Simulation summary

Q: What does r2SCAN give for Ca<sub>3</sub>Ni<sub>7</sub>Zn<sub>2</sub> in R-3m, #166?
A: The T<sub>c</sub> using a Morel–Anderson pseudopotential μ* of 0.10 is 0.00 K and the T<sub>c</sub> using a Morel–Anderson pseudopotential μ* of 0.16 is 0.00 K.

Q: What does r2SCAN give for BaCuIn<sub>3</sub> in I4mm, #107?
A: The T<sub>c</sub> using a Morel–Anderson pseudopotential μ* of 0.10 is 0.33 K and the T<sub>c</sub> using a Morel–Anderson pseudopotential μ* of 0.16 is 0.00 K.